Computed values

formula, space group, case, functional, remark, result
"Si(100)-(2×1), with one H on each dimer atom", -, "surface Si atom (bonded to 3 Si, and to N of the adsorbate; level with the adsorbate-free surface's top heavy atom) beside the adsorbed product of the step Si-H* + Hf(NEtMe)4 → Si-NEtMe* + HfH(NEtMe)3, coverage 0.85 per nm²", PBEsol ΔSCF on r²SCAN+rVV10 geometries, the product may have lower forms, silicon 2p3/2 ionisation energy referred to the adsorbate-free surface's vacuum level after calibration against a single measured line 104.45 eV; Si 2p3/2 core-level shift with respect to the substrate line 0.46 eV
Co(acac) adsorbed on Si-terminated CoSi2(111), -, acac: acetylacetonate, rev-vdW-DF2, this method missed its lab check, "formation energy taking Co(s), CH4(g), H2O(g) and H2(g) as the reference states 4.15 eV"
InGaZnO4 in the amorphous state, -, "O atom (bonded to 1 In and 3 Ga; 3.09 Å from the defect) at interstitial H (charge -1; as H on metal; nearest metals Ga at 1.6 Å, Zn at 1.8 Å, Zn at 2.9 Å, Ga at 3.1 Å and Zn at 3.5 Å)", DFT-r2SCAN, "such values missed their lab check; a learned potential made the glass; usually not the lowest form at this charge; includes a lasting rearrangement of the glass; the sign means little, as η is near 1", ¹⁷O C_Q -2.63 MHz; electric field gradient asymmetry parameter 0.94
"water-only wet etch step on an oxidized Zr nitride surface (cluster Zr(OH)3-NHZr(OH)3, Zr-N bond hydrolyzed)", -, "model with 3 extra explicit waters, bond hydrolysis in pure water", r²SCAN-D4/SMD//B3LYP-D4, "this method missed its lab check; the change with temperature is unreliable; rough, as its top isn't a saddle; the metal has fewer neighbors than in many solids, so may react far more easily than its film; the metal may hold too few waters; ωB97M-V's barriers on metals are below measured ones; forms with a further bridge, which can be much lower, were left out", decadic logarithm of the Eyring–Polanyi rate per bond in s⁻¹ at 80 °C in neat water 6.9; decadic logarithm of the Eyring–Polanyi rate per bond in s⁻¹ at 160 °C in neat water 8.3
self-trapped holes (a peroxide at charge +2) in amorphous In-Zn oxide (In:Zn = 1:3), -, "on atoms within a few Å of an O site at the top of the valence band, originally bonded to Zn at 1.91 Å, Zn at 1.93 Å, Zn at 1.97 Å, Zn at 2.18 Å", HISS, "a learned potential made the glass; not checked against measurements, and a related check on crystals missed; a single hole may be bound too weakly; one site in one model", charge-state transition level (+2/+1) under the CBM 1.14 eV; charge-state transition level (+1/0) under the CBM 2.00 eV; charge-state transition level (+2/+1) referenced to the VBM 1.81 eV; charge-state transition level (+1/0) referenced to the VBM 0.94 eV
bare Ru(0001) versus amorphous HfO2 with 6.7 OH per nm², -, "initial uptake of (cyclopentadienyl)tris(dimethylamido)hafnium after the inhibitor butanoic acid (100 Pa; a layer with a one-molecule gap in each cell wherever it stays), precursor at 10 Pa", transition-state theory on r²SCAN+rVV10 (no better than guessing on published processes), "this method missed its lab check on sticking probabilities; first steps on ideal surfaces, not a film's selectivity; one patch of a glass that a learned potential made; this approach missed its lab check on selectivity; uptake on HfO2 is rough; uptake on Ru(0001) may be too low", log10 of the uptake rate ratio of Ru(0001) to HfO2 at 150 °C -41.4; log10 of the uptake rate ratio of Ru(0001) to HfO2 at 250 °C -33.9
"SiO2(101) (α-cristobalite, 4.9 single silanols/nm²)", -, "band of the Si-O stretch of OH bonded to Hf and Si (mixed with the motion of the slab's own bonds; one mode per cell) at the reacting site before the step O-HfCl3* + H2S → O-HfCl2(SH)* + HCl (earlier: HfCl4 binds at O-H and loses Cl as HCl), A_cell = 1.6 nm²", rev-vdW-DF2, "not checked against measurements; less sure, as it couples to atoms that were held", surface-normal component of the infrared intensity per cell 47 km/mol
"Rh_6 on O-terminated TiN(111), O filling every site of the next N layer", -, no reaction with the surface, DFT-PBEsol, the same calculation in r2SCAN+rVV10 missed its lab check; rests on an intact structure that is metastable against reacting with the surface; the program warned about an electronic state; its magnetic state differs between methods; an idealized termination, energy of the heaped or upright form less the flat-lying form -2.03 eV
the 180° domain wall on (11-20) in R3c LiTaO3, -, "the Y wall, at +2% biaxial strain across the polar axis", r²SCAN+rVV10, -, average bond length of Li in the domain interior 2.188 Å; average bond length of Ta in the domain interior 1.994 Å; average bond length of Li at the domain wall 2.207 Å; average bond length of Ta at the domain wall 1.989 Å; mean bond length of Li at the moving wall's transition state 2.199 Å; mean bond length of Ta at the moving wall's transition state 1.989 Å
Mo(NH3)Br4* → MoBr4* + NH3* on the Mo/N-terminated β-Mo2N(001) surface, -, -, RPBE//rev-vdW-DF2, no saddle was found on the path, peak energy of the proposed reaction pathway with respect to the adsorbed reactant 0.71 eV
ZB Ga0.75Sc0.25N containing 12.5% gadolinium (cation basis), -, "zero external stress, random alloy modelled by one Ga30Sc12Gd6N48 SQS", r²SCAN+rVV10, not checked against measurements, energy relative to the wurtzite phase 72.1 meV per formula unit
monoclinic ordered Sc0.125Al0.875N, Cm, "As_Al defect, chemically ordered alloy, 2a site, 4 N neighbors, mean bond length 1.91 Å", DD-RSH-CAM, -, "shortest As–N bond length, q = +2 1.79 Å; off-center displacement of As (charge state +2) 0.01 Å; shortest As–N bond length, q = 0 1.88 Å; off-center displacement of As (charge state 0) 0.07 Å; shortest As–N bond length, q = -2 1.99 Å; off-center displacement of As (charge state -2) 0.49 Å"
surface reaction Al(acac)Cl(ads) → AlCl(ads) + acac(ads) on the Al/Ir termination of IrAl(110), -, acac: acetylacetonate, RPBE//rev-vdW-DF2, this method puts whole depositions too far uphill, reaction energy with each species adsorbed separately 0.65 eV
initially clean Mo(110) with 4.8 H atoms added per nm², -, "recoil ejection of H from the surface, topmost H, bonded to 3 Mo atoms of the slab, initial velocity along the outward normal, 0.84 nm² supercell, T = 0 K", DFT-r2SCAN, -, mean length of its H-Mo bonds to the surface (before the kick) 2.00 Å; Bader partial charge on the recoil hydrogen atom before it is kicked -0.43 e; mean Bader charge on the bonded Mo neighbors before the kick 0.18 e
scandium-doped wurtzite GaN (50% of cation sites), -, "-2% biaxially strained (0001) film, disorder represented by a single Ga24Sc24N48 SQS, concerted polarization flip through the flat-layered hexagonal structure", DFT-r2SCAN, not checked against measurements, activation barrier for ferroelectric switching 308.2 meV per formula unit; end-point energy difference of the switching path (final minus initial) at fixed dopant arrangement 1.0 meV per formula unit
the reaction AlHF* → AlF* + H* on Al-terminated Al3Ti(110), -, -, harmonic transition-state theory on RPBE//rev-vdW-DF2, -, "200 °C forward rate constant, log10(k/s⁻¹) 10.2; 300 °C forward rate constant, log10(k/s⁻¹) 10.8; 400 °C forward rate constant, log10(k/s⁻¹) 11.3; log10 of the reverse reaction rate per site in s⁻¹ at unit coverages and 300 °C 11.5"